optB88-vdW//rev-vdW-DF2 gives SiH3F adsorbed on the NiSi (010) facet terminated by nickel and silicon (b axis shortest, c axis longest) (remark: the same calculation in rev-vdW-DF2 missed its lab check) an adsorption energy E_ads (negative = bound) of -0.78 eV and a formation energy relative to HF(g), SiH4(g) and H2(g) of -1.95 eV.

r²SCAN+rVV10//rev-vdW-DF2 predicts that SiH2I2/N(CH3)2-covered tetragonal WSi2(112) (Si-terminated, 4.0 N(CH3)2/nm²) (slab cell with a surface area of 1.24 nm²) (remark: the same calculation in rev-vdW-DF2 missed its lab check on clean surfaces) has an adsorption energy E_ads (negative = bound) of -0.42 eV and a ΔΔE_ads vs. clean surface (positive = weaker binding) of 0.24 eV.

r²SCAN+rVV10 predicts that Ti(OiPr)4 adsorbed on chlorinated rutile TiO2(110), with 2.6 terminal Cl and 2.6 bridging Cl per nm² (coverage 0.44 × 10¹⁴ cm⁻², molecular state) (remark: not checked against measurements; partly dissociated, with a bond stretched by over 18%; depends on the slab's thickness; a bond of the surface opens) has an adsorption energy (negative if bound) of -1.73 eV.

r²SCAN+rVV10 predicts that pyridine adsorbed on a free monolayer of MoSe2 (coverage 0.66 × 10¹⁴ cm⁻², molecular state) (remark: not checked against measurements) has an adsorption energy (negative if bound) of -0.47 eV.

RPBE//rev-vdW-DF2 gives O-precovered Mo(321) (10.8 O per nm²) with adsorbed MoF6 (slab cell with a surface area of 1.11 nm²) (remark: the same calculation in rev-vdW-DF2 missed its lab check on clean surfaces; the layer rearranges into a higher form than its reference, and a lower one may exist; it may split as it lands) an adsorption energy E_ads (negative = bound) of -0.33 eV.

optB88-vdW//rev-vdW-DF2 predicts that Si2H6 adsorbed on Ni-precovered (15.6 nm⁻²) Si-terminated NiSi2(111) (slab cell with a surface area of 1.15 nm²) (remark: the same calculation in rev-vdW-DF2 missed its lab check on clean surfaces; the surface itself rearranges; an adsorbate has partly split) has an adsorption energy E_ads (negative = bound) of -2.19 eV.

rev-vdW-DF2//r²SCAN+rVV10 predicts that N2H4/GaN(0001) with NH2 and NH3 on the top-layer Ga atoms in a 3:1 ratio (coverage 0.95 × 10¹⁴ cm⁻², molecular state) (remark: not checked against measurements; the slab has an unscreened polarization field) has an adsorption energy (negative if bound) of -0.35 eV.

optB88-vdW//rev-vdW-DF2 predicts that CH3OH adsorbed on Ru(10-15) precovered with 2.2 tmm per nm² (1.35 nm² cell, tmm: trimethylenemethane) (remark: the same calculation in rev-vdW-DF2 missed its lab check on clean surfaces; the layer rearranges into a lower form than its reference; the layer has a lower arrangement that the search missed; the search may have missed a lower arrangement of the layer) has an adsorption energy E_ads (negative = bound) of -0.85 eV and a ΔΔE_ads vs. clean surface (positive = weaker binding) of 0.19 eV.

ωB97M-V//r²SCAN+rVV10 gives NH2 adsorbed on a clean amorphous HfO2 surface (coverage 0.84 × 10¹⁴ cm⁻², molecular state) (remark: not checked against measurements; one small patch, and a learned potential made the glass) an adsorption energy (negative if bound) of -1.67 eV.

r²SCAN+rVV10 predicts that CF2/Si(111):OH, with each top-layer Si bonded to a single OH (coverage 0.87 × 10¹⁴ cm⁻², molecular state) (remark: not checked against measurements; an idealized termination; at best metastable, as a reacted form is lower in r2SCAN+rVV10) has an adsorption energy (negative if bound) of -0.46 eV.

r²SCAN+rVV10//rev-vdW-DF2 gives C2H6 on Al/Ru-terminated RuAl(110) (remark: the same calculation in rev-vdW-DF2 missed its lab check; the slab's lower magnetic state isn't used) an adsorption energy E_ads (negative = bound) of -0.45 eV and a formation energy with CH4(g) and H2(g) as reference states of 0.35 eV.

rev-vdW-DF2 predicts that CH3C(CH2)NH2* on Al/Cu-terminated θ-CuAl2(101) (remark: this method missed its lab check) has an adsorption energy E_ads (negative = bound) of -0.96 eV and a formation energy relative to CH4(g), NH3(g) and H2(g) of 2.28 eV.